(1 0 0) MoNi8 surface (I4/mmm, No. 139), film 3.7 angstroms in thickness / PBEsol+SOC / net magnetization 0.35 μ_B/atom
(11-20) CoPd surface (P-6m2, No. 187), film 6.6 angstroms in thickness / HSE06 / net magnetization 1.18 μ_B/atom